formula	symmetry	case	functional	remark	result
(001) Br₄Cl₂ReTl₂ surface	C2/m	5.9 Å thick film	HLE16	not the ground state	magnetization M 0.3 Bohr magnetons per atom
Mo₂O₄Zn	P-1	neutral v_Mo (site 2 of 2), 42-site supercell	DFT-r2SCAN	-	electronic DOS in a window of about ±0.4 eV centered on the Fermi energy 0.245 states/eV per atom
(10-10) Ca₃Ga₃Ge₂Mn surface	P-62m	18.1 Å thick film	DFT-HSE06	doubtful: it includes the strain energy of another functional's geometry	γ_surf 1.0 J/m2
ordered KTa₀.₅Nb₀.₅O₃	Cm	Ti_Nb, 1/4 substitution	DFT-r2SCAN	-	substitution energy E_sub 1.6 eV
HfPtTe₆Zr	P3m1	neutral v_Te (site 3 of 6), 36-site supercell	r2SCAN+D3(BJ)	-	avg. 1NN radial relaxation around the defect (+ outward, − inward) 0.400 Å; maximum host-atom displacement Δr_max 0.469 Å
(10-10) AlCo₄W surface	P-3m1	12.0 Å thick film	HISS	-	calculated VBM–CBM gap 0.0 eV
Ba2Bi	I4/mmm	(100) surface, 10.4 Å film	WC	doubtful: it includes the strain energy of another functional's geometry	γ_surf 0.6 J/m2
Br₅Cs₂ITh	I4mm	neutral Hᵢ, 36-atom simulation cell, with respect to the elemental phases	r2SCAN+D3(BJ)-ATM	doubtful: it includes the strain energy of another functional's geometry	formation enthalpy 2.2 eV
Al₁₁Co	P-3m1	neutral Al_Co, 48-site supercell	PBEsol+SOC	doubtful	total spin moment ms of the cell 0.807 μB
S₆Sr	C2/c	-	DFT-HSE06	-	V/N 29 Å3/atom
NNbO₃Zr	P2₁	In_Zr, 1/4 substitution	r2SCAN+D3(BJ)-ATM	-	total spin moment ms of the cell 1 μB; highest spin magnetic moment among all atomic sites 0.656 μB
CrNiO₄Zn	Imma	-	DFT-HSE06	-	electronic DOS in a window of about ±0.4 eV centered on the Fermi energy 0.012 states/eV per atom; highest spin magnetic moment among all atomic sites 2.554 μB